Computed values

GGA-PBEsol gives Ru2O5 (C2/m, No. 12) a Debye temperature from elastic constants of 452.4 K.
GGA-PBEsol predicts that KRhTe2 (P-3m1, No. 164) has a Debye temperature from elastic constants of 225.7 K.
GGA-PBEsol predicts that TiSi2C3 (Imm2) has a Debye temperature from elastic constants of 731.6 K.
HSE predicts that Au2Te2Se (C2/m, No. 12) has a Debye temperature from elastic constants of 183.2 K.
GGA-PBEsol predicts that YCuP2 (I-4m2, No. 119) has a Debye temperature from elastic constants of 459.3 K.
HSE predicts that BaSbO3 (P-1, No. 2) has a Debye temperature from elastic constants of 264.2 K.
GGA-PBEsol predicts that RhIn2 (P4/mmm, No. 123) has a Debye temperature from elastic constants of 282.3 K.
GGA-PBEsol gives CaCu2O4 (Pmna, No. 53) a Debye temperature from elastic constants of 416.9 K.
GGA-PBEsol gives HfZrTi2Si4 (Pm, No. 6) a Debye temperature from elastic constants of 532.2 K.
GGA-PBEsol gives SrZn3 (R-3m, No. 166) a Debye temperature from elastic constants of 252.3 K.
HSE gives MgLa2O4 (Imma) a Debye temperature from elastic constants of 387.4 K.
GGA-PBEsol predicts that RbCuZnSe2 (Cmme, No. 67) has a Debye temperature from elastic constants of 160.3 K.
GGA-PBEsol gives CuAlSn (F-43m, No. 216) a Debye temperature from elastic constants of 285.6 K.
LDA gives Cd2SnSiN4 (I-4, No. 82) a Debye temperature from elastic constants of 462.2 K.
PET-OMat-S+D3(BJ) (machine-learned potential) predicts that Cs2BaSrCl6 (P4/m, No. 83) has a Debye temperature from elastic constants of 157.8 K.
GGA-PBEsol gives ordered GaSb0.2As0.8 (I-4, No. 82) a Debye temperature from elastic constants of 314.1 K.
GGA-PBEsol gives Cd2Mg2SSe3 (P3m1, No. 156) a Debye temperature from elastic constants of 212.7 K.
GGA-PBEsol predicts that Ca2Al2Se5 (Ima2) has a Debye temperature from elastic constants of 257.6 K.
LDA gives LaSeF (P-6m2) a Debye temperature from elastic constants of 331.5 K.
GGA-PBEsol gives Pb3CdSTe3 (R3m, No. 160) a Debye temperature from elastic constants of 172.2 K.
GGA-PBEsol gives ordered GaP0.2Sb0.8 (Imm2, No. 44) a Debye temperature from elastic constants of 275.9 K.
GGA-PBEsol predicts that ZnGaSbTe (R3m, No. 160) has a Debye temperature from elastic constants of 241.0 K.
GGA-PBEsol gives SrCa2As2 (P-3m1, No. 164) a Debye temperature from elastic constants of 264.3 K.
GGA-PBEsol gives Ni4AgSb (C2/m, No. 12) a Debye temperature from elastic constants of 306.4 K.
GGA-PBEsol predicts that CsRbHgO2 (I4mm, No. 107) has a Debye temperature from elastic constants of 150.3 K.
GGA-PBEsol gives Zr2WN3 (Immm, No. 71) a Debye temperature from elastic constants of 467.4 K.
GGA-PBEsol gives MoPt5 (Cmmm, No. 65) a Debye temperature from elastic constants of 313.4 K.
HISS predicts that La3RuSb (Pm-3m, No. 221) has a Debye temperature from elastic constants of 193.8 K.
HSE gives GaVO4 (I41/a, No. 88) (remark: doubtful: it relaxed to a cell whose proportions differ from the given one's by over 8%) a Debye temperature from elastic constants of 358.4 K.
GGA-PBEsol predicts that BaTa2O6 (P-31m, No. 162) has a Debye temperature from elastic constants of 310.4 K.
r²SCAN predicts that MgPbSn4Se3S3 (P2/m, No. 10) has a Debye temperature from elastic constants of 252.2 K.
PET-OMat-S (machine-learned potential) gives InAlB2As4 (Pmm2, No. 25) a Debye temperature from elastic constants of 384.5 K.